{"compound": "KInSbH", "space_group": "R3m", "method": "PET-OMat-S+D3(BJ) (machine-learned potential)", "bulk modulus B [GPa]": 23}
{"compound": "Ga2GeTe", "space_group": "I-42d", "method": "PET-MAD-S 1.6 (machine-learned potential)", "bulk modulus B [GPa]": 54}